DFT results

When WOCl4 adsorbed on a full inhibitor layer of (dimethylamino)trimethylsilane (bound by SiMe3(NMe2) + H* → SiC3H9* + C2H7N; 2.7 per nm²), less one molecule per cell, on amorphous Al2O3 with 7.2×10¹⁴ OH/cm² (in-plane cell area 1.11 nm²) is calculated with rev-vdW-DF2//r2SCAN+rVV10 (remark: not checked against measurements; one patch of a glass that a learned potential made; the adsorbed precursor has a lower state, perhaps behind a barrier; the slab has a lower form), the adsorption energy for molecular (undissociated) adsorption, negative if favourable is -1.12 eV.